First-principles data

## monoclinic Hf2Ti2N3 (space group C2/m)
DFT (r2SCAN) results
formation energy per atom: -1.77 eV/atom

## orthorhombic BaGe2 (space group Pnma)
r2SCAN+rVV10 results
formation energy per atom: -0.64 eV/atom

## Mg3Au2Ga3 (space group Cmcm)
DFT (r2SCAN) results
formation energy per atom: -0.36 eV/atom

## Sc3Ge2 (space group P4/mbm)
DFT (r2SCAN) results
formation energy per atom: -0.84 eV/atom

## orthorhombic TaGa (space group Cmcm)
DFT (r2SCAN) results
formation energy per atom: -0.27 eV/atom

## Mn5Co6Ge (space group P-3m1)
DFT (r2SCAN) results
formation energy per atom: -0.17 eV/atom

## smithsonite (ZnCO3) (space group R-3c)
HSEsol results
formation energy per atom: -1.58 eV/atom
lab value: formation enthalpy -810.7 kJ/mol (298 K)

## orthorhombic Gd2Hg (space group Pnma)
r2SCAN+rVV10 results
formation energy per atom: -0.41 eV/atom

## triclinic Tm7Ta8MnC16 (space group P-1)
DFT (r2SCAN) results
formation energy per atom: -0.65 eV/atom

## trigonal LaPdI (space group P-3m1)
hybrid DFT (HSE06) results
formation energy per atom: -1.31 eV/atom

## orthorhombic MnFe5Co6 (space group Immm)
DFT (r2SCAN) results
formation energy per atom: -0.23 eV/atom

## tetragonal LiGa3As2Te2 (space group P-4m2)
r2SCAN+rVV10 results
formation energy per atom: -0.55 eV/atom

## Cu2MoO4 (space group Fddd)
r2SCAN+rVV10 results
formation energy per atom: -1.36 eV/atom

## CaY2S4 (space group Pnma)
hybrid DFT (HSE06) results
formation energy per atom: -2.31 eV/atom

## monoclinic BeAl2SiN4 (space group Pc)
DFT (r2SCAN) results
formation energy per atom: -1.50 eV/atom

## monoclinic Cu2MgGeTe3S (space group Cm)
HSE06+D3 results
formation energy per atom: -0.40 eV/atom